First-principles data

| crystal | symmetry | system | theory | remark | result |
|---|---|---|---|---|---|
| Al2PBi | R-3m | -2.4% biaxial strain in the (0001) plane | DFT (PBE) | doubtful: it includes the strain energy of another functional's geometry | strain energy Es 15.66 meV atom⁻¹ |
| WS2 | - | nanosheet, in-plane εxx = εyy = -1.5% | Stillinger-Weber (force field) | - | strain energy Es 6.426 meV atom⁻¹; mean normal membrane stress (tension positive) -2.511 N/m |
| hexagonal ordered Sn0.5Si0.5C | P63mc | (0001) biaxial strain, ε = -2.4% | PET-OMAD-S+D3(BJ) (machine-learned potential) | - | strain energy Es 18.81 meV atom⁻¹; mean biaxial stress (tension positive) -10.37 GPa |
| spinel Mg2VO4 | - | +2.4% [001]/[110] shear strain | MACE-MPA-0 (machine-learned potential) | - | strain energy Es 1.712 meV atom⁻¹; shearing stress (τ) 2.113 GPa |
| trigonal ordered Zn0.5Cd0.5Se | P3m1 | (0001) plane strained biaxially by +3.6%, remaining dimensions unchanged | MACE-MPA-0 (machine-learned potential) | - | strain energy Es 21.50 meV atom⁻¹; mean biaxial stress (tension positive) 3.309 GPa |
| Cu2CdSnO4 | P-3m1 | -2% uniaxial strain along [1-100] | SevenNet-l3i5 (machine-learned potential) | - | strain energy Es 1.506 meV atom⁻¹; uniaxial stress (tension positive) -1.570 GPa |
| monoclinic NbVMoO8 | Cm | under uniaxial strain of -1% in the [001] direction | PET-OMat-S (machine-learned potential) | - | strain energy Es 0.402 meV atom⁻¹; uniaxial stress (tension positive) -0.907 GPa |
| hexagonal WSeTe | P-6m2 | (0001) biaxial strain, ε = +0.75% | PBE+D3(BJ) | - | strain energy Es 1.436 meV atom⁻¹; mean biaxial stress (tension positive) 1.407 GPa |
| wurtzite InP | - | under uniaxial strain of +4.5% in the [0001] direction | DFT (PBE) | - | strain energy Es 16.68 meV atom⁻¹; uniaxial stress (tension positive) 4.565 GPa |
| tetragonal Pb2SnTiO6 | P4mm | (001) biaxial strain, ε = -1% | MACE-MPA-0 (machine-learned potential) | - | strain energy Es 0.942 meV atom⁻¹; mean biaxial stress (tension positive) -0.425 GPa |
| monoclinic ordered Sn0.5Si0.5O2 | Pc | (001) biaxial strain, ε = +1% | TPSS | - | strain energy Es 0.502 meV atom⁻¹; mean biaxial stress (tension positive) 0.774 GPa |
| orthorhombic CoPtPdZn | Pmm2 | (100) biaxial strain, ε = +1% | DFT (PBEsol) | doubtful: it includes the strain energy of another functional's geometry | strain energy Es 11.72 meV atom⁻¹ |
| HgZnS2 | P63mc | +2.25% uniaxial strain along [1-100] | PET-OMAD-S+D3(BJ) (machine-learned potential) | - | strain energy Es 1.936 meV atom⁻¹; uniaxial stress (tension positive) 1.298 GPa |
| L12 TaCo3 | Pm-3m | (111) biaxial strain, ε = -3% | EAM (force field) | - | strain energy Es 31.61 meV atom⁻¹; mean biaxial stress (tension positive) -14.54 GPa |
| monoclinic TlInN2 | Cm | +3% [001]/[010] shear strain | DFT (PBEsol) | - | strain energy Es 2.002 meV atom⁻¹; shearing stress (τ) 1.341 GPa |
| monoclinic ordered Ge0.4Si0.6 | Cm | (010) biaxial strain, ε = -1% | CHGNet 0.3.0 (machine-learned potential) | - | strain energy Es 1.125 meV atom⁻¹; mean biaxial stress (tension positive) -0.791 GPa |
| FeNiGe | P63/mmc | +0.8% biaxial strain in the (11-20) plane | MACE-MPA-0 (machine-learned potential) | - | strain energy Es 1.068 meV atom⁻¹; mean biaxial stress (tension positive) 1.709 GPa |
| orthorhombic In3Al3AsSb5 | Pmm2 | (001) biaxial strain, ε = +2% | DFT (PBEsol) | - | strain energy Es 5.217 meV atom⁻¹; mean biaxial stress (tension positive) 1.335 GPa |
| monoclinic In2GaAl3N6 | Cm | under uniaxial strain of +1.2% in the [100] direction | PET-MAD-S 1.6+D3(BJ) (machine-learned potential) | - | strain energy Es 1.391 meV atom⁻¹; uniaxial stress (tension positive) 3.034 GPa |
| tetragonal HfSn3Se8 | I-42m | (001) biaxial strain, ε = +0.75% | PET-OMAD-S (machine-learned potential) | - | strain energy Es 0.935 meV atom⁻¹; mean biaxial stress (tension positive) 0.783 GPa |
| tetragonal In2AlAs3 | I-4m2 | (110) biaxial strain, ε = -3.6% | r2SCAN meta-GGA | - | strain energy Es 21.21 meV atom⁻¹; mean biaxial stress (tension positive) -3.698 GPa |
| monoclinic Ga3V3N8 | Pm | +3% [001] uniaxial strain, lateral dimensions fixed | PET-OMat-S (machine-learned potential) | - | strain energy Es 6.445 meV atom⁻¹; uniaxial stress (tension positive) 5.412 GPa |
| spinel CdIn2Se4 | Fd-3m | +2.4% uniaxial strain along [111], other dimensions held | PET-OMat-S (machine-learned potential) | - | strain energy Es 4.136 meV atom⁻¹; uniaxial stress (tension positive) 1.970 GPa |
| orthorhombic GaAlPSb | Pmm2 | (010) biaxial strain, ε = +2% | PET-OMat-S+D3(BJ) (machine-learned potential) | - | strain energy Es 7.619 meV atom⁻¹; mean biaxial stress (tension positive) 2.489 GPa |
| Sn2ZrPtS4Se4 | - | nanosheet, +3% in-plane uniaxial strain perpendicular to the shortest lattice vector, other dimensions fixed | r2SCAN meta-GGA | - | strain energy Es 8.053 meV atom⁻¹; in-plane uniaxial stress (+ tensile, − compressive) 2.110 N/m |
| orthorhombic TiMo | Cmmm | under uniaxial strain of -2.4% in the [010] direction | EAM (force field) | doubtful: it relaxed to a cell whose proportions differ from the given one's by over 8% | strain energy Es 6.664 meV atom⁻¹; uniaxial stress (tension positive) -5.351 GPa |
| HfMoO5 | Pm | -1.5% biaxial strain in the (001) plane | PET-OMat-S+D3(BJ) (machine-learned potential) | - | strain energy Es 4.871 meV atom⁻¹; mean biaxial stress (tension positive) -3.919 GPa |
| trigonal In2SSe2 | P-3m1 | (0001) biaxial strain, ε = -2% | DFT-LDA | - | strain energy Es 6.932 meV atom⁻¹; mean biaxial stress (tension positive) -2.513 GPa |
| tetragonal Mg7V | I4/mmm | (110) biaxial strain, ε = -2.4% | PET-OMat-S (machine-learned potential) | doubtful | strain energy Es 3.072 meV atom⁻¹; mean biaxial stress (tension positive) -1.075 GPa |
| trigonal ordered Mg0.5Zn0.5O | P3m1 | (0001) biaxial strain, ε = +2% | rigid-ion Morse (force field) | - | strain energy Es 3.590 meV atom⁻¹; mean biaxial stress (tension positive) 2.009 GPa |
| monoclinic NaLiAl2O4 | Pc | (100) plane strained biaxially by +2%, remaining dimensions unchanged | MACE-MPA-0 (machine-learned potential) | - | strain energy Es 3.462 meV atom⁻¹; mean biaxial stress (tension positive) 1.897 GPa |
| ZrSSe | - | nanosheet, in-plane εxx = εyy = +1% | optB86b-vdW | - | strain energy Es 1.991 meV atom⁻¹; mean normal membrane stress (tension positive) 0.842 N/m |